Calculated properties

Calculations on PdAg₃N (space group Pm-3m, cubic) with r²SCAN yield a computed band gap of 0.00 eV.
Calculations on gallium niobate (space group F-43m, cubic) with DSH yield a computed band gap of 9.23 eV.
With HSE12s, we obtain for InBSb₂ (space group P-4m2, tetragonal) (ε = +2% along [100], all other strain components zero) a computed band gap of 0.00 eV.
With rVV10, we obtain for Sr₂SnI₆ (space group C2/m, monoclinic) (+3% (001) biaxial strain, out-of-plane dimension fixed) a computed band gap of 2.23 eV.
Calculations on InAl₅As₄Sb₂ (space group P3m1, trigonal) with HSE yield a computed band gap of 0.25 eV.
Calculations on zinc-blende cadmium telluride (space group F-43m, cubic) with HSE yield a computed band gap of 1.52 eV. Measurements on it find a band gap of 1.5 eV (bulk).
Calculations on BePb4SSe4 (space group R3m) with HSE yield a computed band gap of 1.14 eV.
With HSE, we obtain for Pb₇SnSe₈ (space group Fm-3m, cubic) a computed band gap of 0.33 eV.
Calculations on Li₂Tl₂STe₂Se (space group C2, monoclinic) with DFT-LDA yield a computed band gap of 0.70 eV.
With HSE, we obtain for NbCdGa₂ (space group P4/mmm, tetragonal) (in the HfCdGa₂ lattice) a computed band gap of 0.00 eV.
With mBEEF, we obtain for Rb2PdHg2Cl8 (space group C2/m) (+0.75% shear strain between [010] and [001]) a computed band gap of 2.21 eV.
With TASK, we obtain for InGa₃Te₃S (space group P3m1, trigonal) (pressurized to 2 GPa) a computed band gap of 1.12 eV.
Calculations on AgPt₂Cu (space group Pmmm, orthorhombic) with HSE yield a computed band gap of 0.00 eV.
With GLLB-SC, we obtain for InAl₂N₃ (space group I-4m2, tetragonal) (pressurized to 10 GPa) a computed band gap of 3.41 eV.
Calculations on ZrAgGa (space group Amm2) with WC yield a computed band gap of 0.00 eV.
With r2SCAN+D3(BJ), we obtain for lutetium niobate (space group Cmcm, orthorhombic) a computed band gap of 4.75 eV.
With rVV10, we obtain for TlTeH (space group P-1, triclinic) ((100) in-plane biaxial strain of +1.6%) a computed band gap of 0.00 eV.
With HISS, we obtain for TiAu₂ (space group P4/nmm, tetragonal) a computed band gap of 0.00 eV.
Calculations on ZrAl3-type Pd₃In (space group I4/mmm, tetragonal) (ε = +2% along [001], all other strain components zero) with MGGAC yield a computed band gap of 0.00 eV.
With r2SCAN0, we obtain for Sr₃PbSe₄ (space group Pmmm, orthorhombic) a computed band gap of 3.58 eV.
With HSE, we obtain for germanium(IV) nitride (space group P31c, trigonal) (-2.4% [11-20] uniaxial strain) a computed band gap of 3.96 eV.
With WC, we obtain for Ti₆In₂ON (space group Fm-3m, cubic) a computed band gap of 0.00 eV.
Calculations on ScZr₂Al₆ (space group P6/mmm, hexagonal) (in the ScZr₂Ga₆ lattice) with LAK yield a computed band gap of 0.00 eV.
With mBEEF, we obtain for Ga4Sb3P (space group P-43m) (-4.5% uniaxial strain along [111], other dimensions held) a computed band gap of 0.00 eV.